* ruthenium aluminum oxide (Ru2AlO4) (Fd-3m), at the lattice parameters of Fe2AlO4: AM05 D(E) averaged from about 0.4 eV below to about 0.4 eV above E_F 0.525 states/eV per atom, spin polarization around the Fermi energy -28.34 %, highest spin moment of any atom 0.487 Bohr magnetons
* VW3S8 (Imm2): r2SCAN+rVV10 D(E) averaged from about 0.4 eV below to about 0.4 eV above E_F 0.223 states/eV per atom
* T2-Mo5B2Si, at a pressure of 15 GPa: AM05 D(E) averaged from about 0.4 eV below to about 0.4 eV above E_F 0.578 states/eV per atom
* Fe-Co-Ni compound FeCoNi2 (Pmm2), +2.4% biaxial strain in (010), no Poisson relaxation: DFT-PBEsol D(E) averaged from about 0.4 eV below to about 0.4 eV above E_F 0.877 states/eV per atom, spin polarization around the Fermi energy -53.73 %, highest spin moment of any atom 2.809 Bohr magnetons, mean in-plane normal stress in the tension-positive convention 10.49 GPa